Crystal & System & Theory & Remark & Barrier to hop into a neighbouring W vacancy [eV] \\
\hline
K substituted at the W position in non-crystalline W$_{36}$Si$_{14}$N$_{50}$ & mean over sites & RPBE on r2SCAN geometries & not checked against measurements; a learned potential made the glass; the glass settled further at some sites; only 1 site gave a value; sites were chosen for an easy hop of the host's atom & 0.33 \\
V substituted at the W position in non-crystalline W$_{36}$Si$_{14}$N$_{50}$ & mean over sites & RPBE on r2SCAN geometries & not checked against measurements; a learned potential made the glass; sites were chosen for an easy hop of the host's atom & 0.81 \\